At the r²SCAN+rVV10 level, a bilayer of α-In2Se3 (fourfold side down) on α-In2Se3 (fourfold side up) with its upper layer shifted 5/12 of the cell's long diagonal from AcBbA AbBcA stacking (at -2% biaxial strain, sites lettered from the bottom, anions in capitals, AcBbA BcCaB is at 1/3) (remark: not checked against measurements; a layer's own planes slip at some shifts, so it may keep its form only by symmetry) shows a ΔE relative to AcBbA BcCaB stacking of 8.54 meV per unit cell, a van der Waals gap (distance between facing atomic planes) of 3.216 Å and a potential step (top vacuum minus bottom vacuum) of -4.0 mV.